Calculated properties

Formula & System & Theory & Nearest-neighbour Pt–O distance, charge state -1 [Å] & Displacement of Pt from the lattice site in charge state -1 [Å] & Nearest-neighbour Pt–O distance, charge state -2 [Å] & Displacement of Pt from the lattice site in charge state -2 [Å] & Nearest-neighbour Pt–O distance, charge state -3 [Å] & Displacement of Pt from the lattice site in charge state -3 [Å] \\
\hline
zeta-diniobium pentoxide & platinum at the niobium position & hybrid DFT (HSE06) & 1.96 & 0.23 & 1.97 & 0.21 & 1.97 & 0.24 \\